Crystal	Case	Theory	Remark	Thermodynamic threshold (T = 0 K) [eV]
the gas-phase dissociative ionization e⁻ + PH2(SiH3) → PH2⁺ + SiH3 + 2 e⁻	-	r2SCAN-D4//ωB97X-D3(BJ)	not checked against measurements	12.98
gas-phase ion-pair dissociation e⁻ + SiBrI2 → SiI2⁺ + Br⁻ + e⁻	-	PBE0-D3(BJ)//ωB97X-D3(BJ)	not checked against measurements	7.76
dissociative electron capture by gaseous TiI4 to give TiI3⁻ and atomic iodine	-	PBE0-D3(BJ)//ωB97X-D3(BJ)	not checked against measurements	-0.13
gas-phase dissociative electron attachment e⁻ + GeMe(OH)3 → Ge(OH)3⁻ + CH3	-	B2GP-PLYP-D3(BJ)//ωB97X-D3(BJ)	not checked against measurements	0.99
the gas-phase dissociative electron attachment e⁻ + ZnHEt → ZnH + C2H5⁻	-	PBE0-D3(BJ)//ωB97X-D3(BJ)	not checked against measurements	3.10
H⁻ production by DEA to gas-phase SnH3Cl with SnH2Cl as the neutral fragment	-	B2GP-PLYP-D3(BJ)//ωB97X-D3(BJ)	not checked against measurements	2.56
the gas-phase dissociative electron attachment e⁻ + GeMe(NH2)3 → Ge(NH2)3 + CH3⁻	-	PBE0-D3(BJ)//ωB97X-D3(BJ)	not checked against measurements	3.28
the gas-phase dissociative ionization e⁻ + GaF3(py) → GaF3 + pyridine⁺ + 2 e⁻	py: pyridine	PBE0-D3(BJ)//ωB97X-D3(BJ)	not checked against measurements	10.67